According to DFT (PBE), a (110) film of FePt (about 11 Å thick ({100} on the underlying cubic axes), with Si for the outermost Fe) has a D(E) averaged from about 0.2 eV below to about 0.2 eV above EF of 0.506 states/eV per atom and a largest on-site spin moment of 3.067 μ_B.
According to DFT (PBE), a gallium substitutional on lead in Pb1 S1 Se1 Sn1 [Pmm2] (with 12.5% gallium) has a lattice constant a of 4.216 Å, a b of 6.002 Å, a unit-cell edge length c of 4.385 Å, an average nearest-neighbor distance at the 6-coordinate dopant site of 2.987 Å and a ΔV_atom/V_atom of -1.823 %.
According to DFT (PBE), a (11-20) slab of Al2 P1 Sb1 [R3m] (slab thickness = 4.1 Å) has a calculated Eg of 1.88 eV.
According to DFT (PBE), a (001) slab of rutile-type rhodium dioxide (slab thickness = 9.3 Å) has a D(E) averaged from about 0.2 eV below to about 0.2 eV above EF of 0.745 states/eV per atom.
At the DFT (PBE) level, Al1 Be1 Ga1 O4 [P21/m] shows a longitudinal sound velocity vl (polycrystalline) of 7.897 km/s, a polycrystalline shear wave velocity of 3.979 km/s and an elastic Debye temperature θD of 595.4 K.
At the HSE06@PBE level, a (010) slab of monoclinic indium tantalate (slab thickness = 17.4 Å) shows a calculated Eg of 4.85 eV.
At the HSE06@PBE level, the (001) surface of open-framework Si (Si24) [Cmcm] (12.8 Å film, hydrogen-capped) shows an ionisation energy of 4.76 eV.
According to DFT (PBEsol), a (10-10) slab of tungsten mononitride (WN) [P63mc] (slab thickness = 10.1 Å) (remark: doubtful: it includes the strain energy of another functional's geometry) has a surface energy γ of 1.52 J m-2.
At the DFT (PBEsol) level, a 2D sheet of Janus PtSSe (3-layer-thick film) (remark: doubtful) shows a D(E) averaged from about 0.2 eV below to about 0.2 eV above EF of 0.158 states/eV per atom.
According to DFT (PBE), Ba1 Hf2 O6 Sr1 [P4/mmm] has a calculated Eg of 3.75 eV.
According to rVV10, a (11-20) slab of Li2 N2 Sn1 [P-3m1] (slab thickness = 9.8 Å) has a calculated direct band gap of 0.848 eV.
At the r2SCAN+SOC level, an aluminum substitutional on carbon (site 1 of 3) in C3 Ge1 Si6 [Cm] (1 in every 9 substituted) (remark: doubtful: it includes the strain energy of another functional's geometry) shows a substitutional energy of 0.93 eV.